compound; functional; remark; result; measured
Hg₀.₃₁₂₅Mg₀.₆₈₇₅S₀.₃₁₂₅Se₀.₆₈₇₅/Zn₀.₆₂₅Hg₀.₃₇₅Se heterojunction on a (001) InP substrate; HSE06 + spin-orbit coupling; -; "conduction band discontinuity ΔEc (positive if higher in the second layer) -0.411 eV; valence band discontinuity ΔEv (positive if higher in the first layer) -0.587 eV; calculated band gap of the first layer 2.093 eV; calculated band gap of the second layer 1.094 eV"; -
InP0.875Sb0.125/In0.8125Al0.1875As on InP0.75Sb0.25(001); HSE06 + spin-orbit coupling; -; "conduction band discontinuity ΔEc (positive if higher in the second layer) -0.124 eV; valence band discontinuity ΔEv (positive if higher in the first layer) -0.020 eV; calculated band gap of the first layer 0.800 eV; calculated band gap of the second layer 0.657 eV"; -
GaSb₀.₉₃₇₅As₀.₀₆₂₅/AlSb₀.₉₃₇₅As₀.₀₆₂₅ heterojunction on a (001) InAs substrate; HSE06 + spin-orbit coupling; -; "conduction band discontinuity ΔEc (positive if higher in the second layer) 0.467 eV; valence band discontinuity ΔEv (positive if higher in the first layer) 0.450 eV; calculated band gap of the first layer 0.548 eV; calculated band gap of the second layer 1.465 eV"; -
Ga₀.₆₈₇₅Al₀.₃₁₂₅P/AlP₀.₅₆₂₅As₀.₄₃₇₅ heterojunction on a (001) AlP substrate; HSE06 + spin-orbit coupling; -; "conduction band discontinuity ΔEc (positive if higher in the second layer) -0.349 eV; valence band discontinuity ΔEv (positive if higher in the first layer) 0.073 eV; calculated band gap of the first layer 2.195 eV; calculated band gap of the second layer 1.919 eV"; -
AlAs/In₀.₁₂₅Ga₀.₈₇₅P₀.₇₅Sb₀.₂₅ heterojunction on a (001) GaAs substrate; HSE06 + spin-orbit coupling; -; "conduction band discontinuity ΔEc (positive if higher in the second layer) 0.224 eV; valence band discontinuity ΔEv (positive if higher in the first layer) -0.700 eV; calculated band gap of the first layer 1.971 eV; calculated band gap of the second layer 1.495 eV"; -
MgSe₀.₅S₀.₅/Mg₀.₂₅Zn₀.₇₅Se heterojunction on a (001) InP substrate; HSE06 + spin-orbit coupling; -; "conduction band discontinuity ΔEc (positive if higher in the second layer) -0.525 eV; valence band discontinuity ΔEv (positive if higher in the first layer) -0.922 eV; calculated band gap of the first layer 3.788 eV; calculated band gap of the second layer 2.341 eV"; -
Ga₀.₀₆₂₅In₀.₉₃₇₅P/Cd₀.₉₃₇₅Mg₀.₀₆₂₅S₀.₉₃₇₅Te₀.₀₆₂₅ heterojunction on a (110) InP substrate; HSE06 + spin-orbit coupling; this method failed a lab check: barrier for electrons; conduction band discontinuity ΔEc (positive if higher in the second layer) -0.116 eV; -
MgTe/CdTe0.4375Se0.5625 heterojunction on a (001) CdTe0.4375Se0.5625 substrate; HSE06 + spin-orbit coupling; -; "conduction band discontinuity ΔEc (positive if higher in the second layer) -1.560 eV; valence band discontinuity ΔEv (positive if higher in the first layer) -0.290 eV; calculated band gap of the first layer 3.021 eV; calculated band gap of the second layer 1.172 eV"; -
GaAs/Al₀.₁₈₇₅In₀.₈₁₂₅P heterojunction on a (001) GaAs substrate; HSE06 + spin-orbit coupling; -; "conduction band discontinuity ΔEc (positive if higher in the second layer) 0.104 eV; valence band discontinuity ΔEv (positive if higher in the first layer) 0.465 eV; calculated band gap of the first layer 1.304 eV; calculated band gap of the second layer 1.874 eV"; -
Al₀.₃₁₂₅Ga₀.₆₈₇₅P₀.₆₈₇₅Sb₀.₃₁₂₅/GaAs heterojunction on a (001) GaAs substrate; HSE06 + spin-orbit coupling; -; "conduction band discontinuity ΔEc (positive if higher in the second layer) -0.244 eV; valence band discontinuity ΔEv (positive if higher in the first layer) 0.044 eV; calculated band gap of the first layer 1.505 eV; calculated band gap of the second layer 1.304 eV"; -
InSb0.875As0.125/Al0.1875In0.8125Sb heterojunction on a (001) Al0.1875In0.8125Sb substrate; HSE06 + spin-orbit coupling; a layer has next to no gap; "conduction band discontinuity ΔEc (positive if higher in the second layer) 0.383 eV; valence band discontinuity ΔEv (positive if higher in the first layer) 0.053 eV; calculated band gap of the first layer -0.013 eV; calculated band gap of the second layer 0.423 eV"; -
Ga₀.₅₆₂₅Al₀.₄₃₇₅N/Ga₀.₁₂₅Al₀.₈₇₅N heterojunction on a (0001) AlN substrate; HSE06 + spin-orbit coupling; -; "conduction band discontinuity ΔEc (positive if higher in the second layer) 0.632 eV; calculated band gap of the first layer 4.265 eV; calculated band gap of the second layer 5.327 eV"; -
Si/Ge₀.₅Si₀.₅ heterojunction on a (001) Si substrate; HSE06 + spin-orbit coupling; -; "conduction band discontinuity ΔEc (positive if higher in the second layer) 0.180 eV; valence band discontinuity ΔEv (positive if higher in the first layer) -0.522 eV; calculated band gap of the first layer 1.123 eV; calculated band gap of the second layer 0.781 eV"; the interface of Si with Si0.5Ge0.5: conduction band offset 185 meV, or 0.185 eV (Si0.5Ge0.5's edge is the higher, film, 298 K, strain-symmetrized superlattice, I-V transport), valence band offset 360 meV (Si0.5Ge0.5's edge is the higher, film, strained, on unstrained Si (y = 0), error 60 meV, in situ x-ray photoemission)
NaNbO₃/CaHfO₃ heterojunction on a (001) SrTiO₃ substrate; a dielectric-dependent hybrid + spin-orbit coupling; this method failed a lab check: barrier for electrons; conduction band discontinuity ΔEc (positive if higher in the second layer) 3.027 eV; -
InAs/AlSb0.75As0.25 heterojunction on a (001) AlSb0.75As0.25 substrate; HSE06 + spin-orbit coupling; -; "conduction band discontinuity ΔEc (positive if higher in the second layer) 1.232 eV; valence band discontinuity ΔEv (positive if higher in the first layer) -0.066 eV; calculated band gap of the first layer 0.307 eV; calculated band gap of the second layer 1.473 eV"; -
Si₀.₇₈₁₂₅Ge₀.₁₂₅Sn₀.₀₉₃₇₅/Si₀.₂₁₈₇₅Ge₀.₇₅Sn₀.₀₃₁₂₅ heterojunction on a (001) Si₀.₅₉₃₇₅Ge₀.₄₀₆₂₅ substrate; HSE06 + spin-orbit coupling; -; "conduction band discontinuity ΔEc (positive if higher in the second layer) 0.237 eV; valence band discontinuity ΔEv (positive if higher in the first layer) -0.371 eV; calculated band gap of the first layer 0.824 eV; calculated band gap of the second layer 0.690 eV"; -
Sn₀.₀₃₁₂₅Ge₀.₉₆₈₇₅/GaAs heterojunction on a (110) GaAs substrate; HSE06 + spin-orbit coupling; this method failed a lab check: barrier for electrons; conduction band discontinuity ΔEc (positive if higher in the second layer) 0.074 eV; -
Al₀.₇₅Ga₀.₂₅As₀.₃₁₂₅P₀.₆₈₇₅/AlP₀.₁₈₇₅As₀.₈₁₂₅ heterojunction on a (001) AlP₀.₈₇₅Sb₀.₁₂₅ substrate; HSE06 + spin-orbit coupling; -; "conduction band discontinuity ΔEc (positive if higher in the second layer) -0.033 eV; valence band discontinuity ΔEv (positive if higher in the first layer) -0.136 eV; calculated band gap of the first layer 2.039 eV; calculated band gap of the second layer 1.870 eV"; -
Zn₀.₆₈₇₅Hg₀.₃₁₂₅S/ZnSe₀.₈₇₅S₀.₁₂₅ heterojunction on a (001) GaAs substrate; HSE06 + spin-orbit coupling; -; "conduction band discontinuity ΔEc (positive if higher in the second layer) 0.631 eV; valence band discontinuity ΔEv (positive if higher in the first layer) -0.240 eV; calculated band gap of the first layer 1.971 eV; calculated band gap of the second layer 2.362 eV"; -
ZnTe₀.₁₂₅Se₀.₈₇₅/Zn₀.₅₆₂₅Cd₀.₄₃₇₅S₀.₉₃₇₅Te₀.₀₆₂₅ heterojunction on a (001) GaAs substrate; HSE06 + spin-orbit coupling; -; "conduction band discontinuity ΔEc (positive if higher in the second layer) -0.370 eV; valence band discontinuity ΔEv (positive if higher in the first layer) 0.529 eV; calculated band gap of the first layer 2.072 eV; calculated band gap of the second layer 2.230 eV"; -
Al₀.₁₈₇₅Ga₀.₈₁₂₅As₀.₇₅P₀.₂₅/Ga₀.₃₇₅Al₀.₆₂₅As heterojunction on a (110) GaAs substrate; HSE06 + spin-orbit coupling; -; "conduction band discontinuity ΔEc (positive if higher in the second layer) 0.101 eV; valence band discontinuity ΔEv (positive if higher in the first layer) 0.159 eV; calculated band gap of the first layer 1.692 eV; calculated band gap of the second layer 1.952 eV"; -
β-Al1.25In0.5Ga0.25O3/β-Ga1.75In0.25O3 heterojunction on a (2̄01) β-Ga1.75In0.25O3 substrate; a dielectric-dependent hybrid + spin-orbit coupling; -; "conduction band discontinuity ΔEc (positive if higher in the second layer) -0.688 eV; calculated band gap of the first layer 5.560 eV; calculated band gap of the second layer 4.757 eV"; -
Si0.5625Ge0.4375/Ge on Ge(001); HSE06 + spin-orbit coupling; -; "conduction band discontinuity ΔEc (positive if higher in the second layer) 0.395 eV; valence band discontinuity ΔEv (positive if higher in the first layer) -0.319 eV; calculated band gap of the first layer 0.640 eV; calculated band gap of the second layer 0.716 eV"; -
In0.5Al0.5P/Al0.375Ga0.625As on GaAs(001); HSE06 + spin-orbit coupling; -; "conduction band discontinuity ΔEc (positive if higher in the second layer) 0.166 eV; valence band discontinuity ΔEv (positive if higher in the first layer) -0.553 eV; calculated band gap of the first layer 2.199 eV; calculated band gap of the second layer 1.812 eV"; -